Simulation summary

crystal, space group, case, method, remark, defect formation energy [eV]
Mg3Pd2Ag3, P-62m, "neutral missing Ag atom, 24 atoms per supercell, pure elements as reference", r2SCAN, -, 0.93
Ba2Sr3Ga5Sn, P-6m2, "neutral Ga vacancy (3-fold site), 33-atom cell, from the pure elements", PBEsol, -, 1.46
Hf2ZrS2Se4, -, "neutral S on the Se site (next to 2 Hf and 1 Zr) in a sheet, 27 atoms per supercell, pure elements as reference", r²SCAN+SOC, doubtful: it includes the strain energy of another functional's geometry, -0.38
BaCa2LaNi, P4/mmm, "neutral La-on-Ba antisite, 30-atom cell, from the pure elements", HSE06, doubtful: it includes the strain energy of another functional's geometry, 0.25
ordered Ta0.5Nb0.5WS4, P3m1, "neutral missing W atom (site 1 of 2), 36 atoms per supercell, pure elements as reference", rev-vdW-DF2, doubtful: it includes the strain energy of another functional's geometry, 5.60
Sc2NiIn8, P4/mmm, "neutral B interstitial, 33-atom cell, from the pure elements", HSE06, doubtful: it includes the strain energy of another functional's geometry, 2.11
Na3BS3 (sodium orthothioborate), C2/c, "neutral missing Na atom (site 1 of 2), 28 atoms per supercell, pure elements as reference", vdW-DF-cx, doubtful: it includes the strain energy of another functional's geometry, 3.04
Y2Au2In, P4/mbm, "neutral missing Y atom, 30 atoms per supercell, pure elements as reference", PET-MAD-S 1.6 (machine-learned potential), -, 3.32
NbMo3S2Se6, P3m1, "neutral missing S atom (site 1 of 2), 36 atoms per supercell, pure elements as reference", PET-MAD-S 1.6 (machine-learned potential), doubtful: it includes the strain energy of another functional's geometry, 3.18
Y8P4Se3, C2/m, "neutral missing P atom (site 2 of 3), 30 atoms per supercell, pure elements as reference", PBEsol, -, 3.95
VIrO5, C2/c, "neutral missing vanadium atom, 28 atoms per supercell, pure elements as reference", HSE06, doubtful: it includes the strain energy of another functional's geometry, 11.03
Yb2CdS4, I4_1/amd, "neutral missing Cd atom, 28 atoms per supercell, pure elements as reference", r2SCAN, doubtful, 4.11
Ba2IrO4, P4/mmm, "neutral missing Ba atom, 28 atoms per supercell, pure elements as reference", HSE06, not the ground state; doubtful: it includes the strain energy of another functional's geometry, 7.15
Cu2Al5, R-3m, "neutral missing Al atom (next to 9 Al and 3 Cu), Al-rich limit, 49-atom supercell", r2SCAN, -, 0.95
TlPdF3, Pm-3m, "neutral Tl on the Pd site, 40 atoms per supercell, pure elements as reference", PET-MAD-S 1.6 (machine-learned potential), -, -1.33
La3CdAlS7, P6_3, "neutral missing S atom (site 2 of 3), 24 atoms per supercell, pure elements as reference", r2SCAN, -, 3.02